formula	system	theory	remark	result
amorphous In-Zn mixed oxide with a molar In-to-Zn ratio of 1:1	O atom (bonded to 2 In and 2 Zn; 3.97 Å from the defect) at interstitial H (charge -1; as a hydroxyl; nearest metals In at 2.6 Å, Zn at 2.6 Å, In at 2.6 Å, In at 2.9 Å and Zn at 2.9 Å)	HSE06 on r2SCAN geometries	such values missed their lab check; a learned potential made the glass; metals trap two of the electrons, and in HSE06 such forms are almost never as stable as charge +1; includes a lasting rearrangement of the glass	¹⁷O quadrupolar coupling constant C_Q 2.37 MHz
gas-phase dissociative electron attachment e⁻ + W(CO)4(NCMe) → W(CO)3(NCMe)⁻ (rearranged) + CO	NCMe: acetonitrile	ωB97M-V//ωB97X-D3(BJ)	not checked against measurements	thermodynamic threshold (T = 0 K) -0.24 eV
pyridine adsorbed on amorphous Ta2O5 with 4.7 OH per nm²	intact molecule, surface coverage 0.79 nm^-2	r2SCAN+rVV10	not checked against measurements; distant slab atoms move, so it may depend on the cell's size; one small patch, and a learned potential made the glass; the surface is metastable, as it has a lower form	adsorption energy (negative if bound) -1.49 eV
zb-GaN:Zn,W with Zn on 12.5% and W on 4.17% of cation sites	0 GPa, Ga<sub>40</sub>Zn<sub>6</sub>W<sub>2</sub>N<sub>48</sub> quasirandom supercell, single configuration	DFT-LDA	not checked against measurements	a-axis lattice constant 4.482 Å
α-cristobalite SiO2(101) with 4.9 single silanols per nm²	gain peak (mostly the O-H stretch of hydrogen-bonded OH bonded to Si) in the infrared difference spectrum (after less before, reacting groups only, field normal to the surface, 20 cm-1 line width) of the step Zr-O-H* + Hf(NMe2)4 → Zr-O-Hf(NMe2)3* + HNMe2 (earlier: ZrCl4 binds at O-H and loses Cl as HCl, then H2O replaces the grafted group's Cl with OH, releasing HCl (three times)), 1.6 nm² cell	r2SCAN+rVV10	not checked against measurements; the product may have lower forms	gain in integrated IR intensity per cell, taken as that of one line of matching height 1200 km/mol
O at an interstitial site near the interface between (1-100)-oriented 4H-SiC and its SiO<sub>2</sub> overlayer	depth 1.8 Å in 4H-SiC (interface 2), coordination 1C+1Si for q = +2, 3Si for q = -2	TASK	one site in one model; includes a wider rearrangement of the stack; the defect moves or rebonds away from this site; the same calculation in HSE06 missed its lab check	effective correlation energy U_eff at charge state +1 -0.17 eV; effective correlation energy U_eff at charge state 0 5.56 eV; effective correlation energy U_eff at charge state -1 -2.73 eV
an extra Rh atom in amorphous TeO2	charge -1, Fermi level at mid-gap, mean over cells' lowest sites	DD-PBE0 on r2SCAN geometries	not checked against measurements; a learned potential made the glass	solution energy relative to a free Rh atom -3.44 eV
the reaction BH3* → BH2* + H* on Rh(211) precovered with 1.7 acac per nm²	1.78 nm² cell, acac: acetylacetonate	RPBE//rev-vdW-DF2	an adsorbed state may be short-lived	E<sub>a</sub> of the reverse step, with the products adsorbed apart as the reference 0.53 eV